First-principles data

HSE06 run on Bi1 O4 Ru1 [Cmcm] finished: computed band gap = 2.01 eV